DFT results

orthorhombic BaSi$_2$, thallium incorporated on the silicon sublattice (site 3 of 3), site fraction 1/16 | RS-DDH | calculated HOMO-LUMO gap 0.223 eV | M$_{tot}$ per cell 1 μB | largest local spin magnetic moment μ$_{spin}$ 0.126 μB
Ti$_3$Nb$_2$CN$_4$ (I4mm, tetragonal), neutral carbon-site vacancy, simulation box of 50 atoms | hybrid DFT (HSE06) | density of states within about 0.4 eV of the Fermi energy 0.326 states/eV per atom
Ge2SeTe (R3m), Br substituting for Te, 1 in 7 | hybrid DFT (HSE06) (remark: doubtful: it includes the strain energy of another functional's geometry) | ΔE$_{sub}$ 0.6 eV
chalcopyrite CuGaS$_2$ (I$\bar{4}$2d, tetragonal), rhodium incorporated on the copper sublattice, site fraction 1/8 | hybrid DFT (HSE06) (remark: doubtful: it includes the strain energy of another functional's geometry) | ΔE$_{sub}$ 1.6 eV
Al$_3$As$_2$Sb (P6$_3$mc, hexagonal) | GW (G₀W₀@r2SCAN) | calculated direct band gap 1.577 eV
TaMnFeSn (F$\bar{4}$3m, cubic), (110)-oriented surface, 12.9 Å slab | r2SCAN+rVV10 | surface energy 1.7 J m-2
CoPt$_2$Ge$_4$ (C2/m, monoclinic) | DFT (r2SCAN) | unit cell dimension a 11.99 Å | unit-cell edge length b 3.385 Å | unit-cell edge length c 6.193 Å | theoretical density 10.98 g/cm3 | mean nearest-neighbour (NN) spacing 2.428 Å | conventional-cell β 117.2 deg
In$_3$GaTe$_3$S (P1, triclinic) | DFT (LDA) | volume per atom 26 Å3/atom
IrSbP (P21/c) | hybrid DFT (HSE06) | calculated energy band gap 1.5 eV
NbRu2Fe (P4/mmm) | hybrid DFT (HSE06) | density of states within about 0.2 eV of the Fermi energy 0.249 states/eV per atom | spin polarisation near the Fermi level -19.30 % | largest local spin magnetic moment μ$_{spin}$ 3.669 μB
Rh$_3$Ru$_4$Ti (Pmm2, orthorhombic) | PET-OMat-S (machine-learned potential) | volume per atom 14 Å3/atom
Mg2YAu2 (I4/mmm), (100) surface, 8.1 Å film | DFT (r2SCAN) | surface energy 1.0 J m-2
Hf$_3$VS$_4$Se$_4$ (Pm, monoclinic) | DFT (r2SCAN) (remark: doubtful: it includes the strain energy of another functional's geometry) | formation enthalpy -1.5 eV/atom
TiCoGe (P31m, trigonal), molybdenum incorporated on the germanium sublattice (next to 3 Co and 6 Ti), site fraction 1/9 | DFT (LDA) | density of states within about 0.4 eV of the Fermi energy 0.854 states/eV per atom | M$_{tot}$ per cell 0.007 μB | largest local spin magnetic moment μ$_{spin}$ 0.001 μB
Hf$_3$CrAl$_2$C$_2$ (P3m1, trigonal), boron incorporated on the carbon sublattice (next to 3 Cr and 3 Hf), site fraction 1/8 | DFT (r2SCAN) | unit cell dimension a 3.204 Å | unit-cell edge length c 13.92 Å | average bond length at the dopant site (6 nearest neighbors) 2.216 Å | relative change in mean atomic volume 0.081 %
CoNiSn4 (R-3m) | r2SCAN+rVV10 (remark: doubtful: it includes the strain energy of another functional's geometry) | formation enthalpy -0.1 eV/atom
GdB$_2$, (11$\bar{2}$0) thin film, ~8 Å thick, outermost Gd replaced by Sc | DFT-PBEsol | mean nearest-neighbour (NN) spacing 2.014 Å | vertical height h between the lowest and highest atoms 6.338 Å | distance from a substituent to the closest unsubstituted atom of the slab 2.619 Å
SiO$_2$ (P$\bar{1}$, triclinic), beryllium incorporated on the silicon sublattice (site 1 of 2), site fraction 1/12 | DFT (r2SCAN) | unit cell dimension a 4.880 Å | unit-cell edge length b 7.402 Å | unit-cell edge length c 7.416 Å | average bond length at the dopant site (4 nearest neighbors) 1.585 Å | relative change in mean atomic volume 3.340 %
LaPd (P21/m) | hybrid DFT (HSE06) | volume per atom 26 Å3/atom
IrRh$_2$Pt (P4/mmm, tetragonal) | DFT-PBEsol | formation enthalpy 0.0 eV/atom
SnSi$_2$Ge$_3$ (Cc, monoclinic), neutral tin-site vacancy, simulation box of 36 atoms | DFT (r2SCAN) | mean radial shift ⟨Δr⟩ of the defect's first neighbours (negative if inward) -0.228 Å | largest atomic shift in the host crystal 0.513 Å
AgAuS$_2$ (C2/m, monoclinic), (010)-oriented surface, 3.6 Å slab | MVS | workfunction 6.1 eV
Y$_3$Co$_2$Ni (P4/mmm, tetragonal) | DFT-PBEsol | shear sound speed (polycrystalline) 2.493 km/s | elastic Debye temperature θ$_D$ 315.8 K
AgInTiS$_3$, (010) thin film, ~8 Å thick, indexed on the ordered crystal's axes, outermost In replaced by Tl | DFT-PBEsol | workfunction 4.2 eV
Ti$_{12}$PtIn$_3$ (P4/mmm, tetragonal), neutral titanium-site vacancy (site 1 of 5), 32-atom host supercell, chemical potentials taken from the elemental phases | SG4 (remark: doubtful: it includes the strain energy of another functional's geometry) | ΔE$_f$ 1.4 eV
IrGaAl$_4$ (I4$_1$/amd, tetragonal), (010)-oriented surface, 8.4 Å slab | DFT-PBEsol | workfunction 4.5 eV
Sc$_3$CoCu$_2$ (Cmmm, orthorhombic), (010)-oriented surface, 13.4 Å slab | hybrid DFT (HSE06) (remark: doubtful) | largest local spin magnetic moment μ$_{spin}$ 1.552 μB
LaCN2F (Cmcm) | optPBE-vdW (remark: doubtful: it includes the strain energy of another functional's geometry) | formation enthalpy -1.9 eV/atom
SrCa$_2$Zn$_2$Ga$_2$ (R$\bar{3}$m, rhombohedral), neutral gallium self-interstitial, 28-atom host supercell, chemical potentials taken from the elemental phases | BLYP (remark: doubtful: it includes the strain energy of another functional's geometry) | ΔE$_f$ 0.0 eV
MgCrGaS4 (Imma), Br substituting for S (next to 1 Cr, 2 Ga and 1 Mg), 1 in 16 | DFT-PBEsol (remark: doubtful) | M$_{tot}$ per cell 11.08 μB
KNa$_2$VO$_4$ (I$\bar{4}$2m, tetragonal), (100)-oriented surface, 5.7 Å slab | PET-OMat-S+D3(BJ) (machine-learned potential) | surface energy 0.6 J m-2
Zn$_2$SiF$_8$ (C2/m, monoclinic), (100)-oriented surface, 8.7 Å slab | mBEEF (remark: doubtful: it includes the strain energy of another functional's geometry) | surface energy 0.6 J m-2